DFT results

amorphous InGaZnO4 (a-InGaZnO4), O atom (bonded to 2 In and 2 Zn; 3.31 Å from the defect) at an O vacancy holding two H (charge +2; as one H on metal and a hydroxyl; the missing O was bonded to 1 In, 1 Ga and 1 Zn; nearest metals Ga at 1.8 Å, In at 2.4 Å, Zn at 2.5 Å, Zn at 3.0 Å and Ga at 3.6 Å)
functional: r²SCAN
remark: such values missed their lab check; a learned potential made the glass
quadrupole coupling C_Q of ¹⁷O: 2.29 MHz
field-gradient asymmetry η: 0.61